[PBEsol on HSE06 geometries] wurtzite ZnO (space group P63mc), Ag_Zn–Mg_Zn complex, charge +1, spin 1, about C1 symmetry, nucleus: Zn with 4 O at 1.95 to 2.01 Å, 3.41 Å from the atom with the most spin (remark: the isotropic part lacks core polarization): isotropic hyperfine coupling constant of ⁶⁷Zn = -4.29 MHz, axial component (A∥ − A_iso)/2 of the ⁶⁷Zn hyperfine tensor = -0.74 MHz